Computed values

TiCrCaSrO$_6$ (space group C2/c, No. 15)
functional: r2SCAN+U
magnetic moment: 0.20 μ_B/atom

Mg$_3$SbN (space group P6$_3$/mmc, No. 194)
functional: r2SCAN
magnetic moment: 0.00 μ_B/atom

NbYF$_6$ (space group Cmmm, No. 65)
functional: r2SCAN
magnetic moment: 0.00 μ_B/atom

LuNiO2 (space group P21/m)
functional: r2SCANh
remark: the magnetic order is undecided
magnetic moment: 0.25 μ_B/atom

CdLi$_2$Ge (space group F$\bar{4}$3m, No. 216)
functional: r2SCAN
magnetic moment: 0.00 μ_B/atom

YVNi (space group P4/nmm)
functional: r2SCAN
magnetic moment: 0.00 μ_B/atom

GaAuTi$_2$ (space group Pmm2, No. 25)
functional: r2SCAN
remark: the magnetic order is undecided
magnetic moment: 0.00 μ_B/atom

GeV$_3$OS$_4$ (space group P$\bar{1}$, No. 2)
functional: r2SCAN+rVV10
magnetic moment: 0.17 μ_B/atom

WSn$_2$O$_7$ (space group P2$_1$/c, No. 14)
functional: r2SCAN+rVV10
magnetic moment: 0.00 μ_B/atom

CsMgF$_3$ (cesium magnesium fluoride) (space group Pm$\bar{3}$m, No. 221)
functional: r2SCAN
magnetic moment: 0.00 μ_B/atom

Ga2V3S6 (space group R32)
functional: rev-vdW-DF2
magnetic moment: 0.00 μ_B/atom

BiSnHg$_2$Cs$_3$ (space group P2$_1$/m, No. 11)
functional: r2SCAN
magnetic moment: 0.00 μ_B/atom